* Pt4CuAl5 (#123): rev-vdW-DF2 density of electronic states g(E) within roughly 0.2 eV on either side of the Fermi level 0.291 states/eV per atom
* MgIr2Sn2 (#164): AM05 density of electronic states g(E) within roughly 0.2 eV on either side of the Fermi level 0.400 states/eV per atom
* Sr3MgO (#221): DFT (PBEsol) density of electronic states g(E) within roughly 0.2 eV on either side of the Fermi level 0.780 states/eV per atom
* Ti2CrRuN4 (P-6m2): r2SCAN-L density of electronic states g(E) within roughly 0.2 eV on either side of the Fermi level 0.673 states/eV per atom
* NiBiNO (#129), under 12 GPa: DFT (LDA) density of electronic states g(E) within roughly 0.2 eV on either side of the Fermi level 0.277 states/eV per atom
* platinum sesquisulfide (#166), under 1.5 GPa: MVS density of electronic states g(E) within roughly 0.2 eV on either side of the Fermi level 0.200 states/eV per atom
* W2RuPt (P4/mmm), on the lattice of W2RuNi: DFT (LDA) (remark: doubtful) density of electronic states g(E) within roughly 0.2 eV on either side of the Fermi level 0.426 states/eV per atom
* WTi2Al3 (#38), under uniaxial strain of +2.4% in the [001] direction: LDA+SOC density of electronic states g(E) within roughly 0.2 eV on either side of the Fermi level 0.733 states/eV per atom
* GaSnBi (I4mm), +1% biaxial strain in the (100) plane: mBEEF density of electronic states g(E) within roughly 0.2 eV on either side of the Fermi level 0.495 states/eV per atom, ⟨vF⟩ 11.12 10⁵ m/s
* HfTaSnS6 (P3m1): DFT (LDA) density of electronic states g(E) within roughly 0.2 eV on either side of the Fermi level 0.267 states/eV per atom
* Ti2PSb (P63/mmc), -2% uniaxial strain along [11-20]: hybrid DFT (HSE06) density of electronic states g(E) within roughly 0.2 eV on either side of the Fermi level 0.269 states/eV per atom, strain-induced change in total energy 3.237 meV/atom, σ_uniaxial (tensile > 0) -3.007 GPa
* ZrMnPd6 (#123): DFT (PBEsol) density of electronic states g(E) within roughly 0.2 eV on either side of the Fermi level 0.582 states/eV per atom, DOS spin polarization near EF 3.60 %, Voigt–Reuss–Hill shear modulus 72.53 GPa, aggregate Young's modulus Y (VRH) 192.6 GPa, elastic constant C11 306.9 GPa, elastic constant C12 92.18 GPa